DFT results

1. Mo(N(CH3)2)4* → Mo(N(CH3)2)3* + N(CH3)2* step on O-covered Mo(321) (10.8 O atoms per nm²), 1.67 nm² cell: harmonic transition-state theory on r²SCAN+rVV10//rev-vdW-DF2 (remark: the same calculation in rev-vdW-DF2 missed its lab check on clean surfaces' barriers; the barrier may be far too high, as the path may not begin at the reactant's lowest pose; the layer rearranges into a higher form than its reference, and a lower one may exist; may be too fast, as any rise to the separated fragments isn't counted) log10 of the reactive sticking coefficient at 300 °C, neglecting site blocking by the layer 0.0
2. (101) surface of α-cristobalite SiO2 with 4.9 Q³ silanols/nm², band of the O-H stretch of weakly hydrogen-bonded OH bonded to Si (the higher in wavenumber of 2 such; one mode per cell) at the reacting site after the step O-SiMe3* + ZnEt2 → O-ZnEt* + SiMe3Et (earlier: SiMe3(NMe2) binds at O-H and loses NMe2 as HNMe2), 1.6 nm² cell: r²SCAN+rVV10 (remark: not checked against measurements; the product may have lower forms) infrared intensity I_⊥ (per cell, field perpendicular to the surface plane) 87 km/mol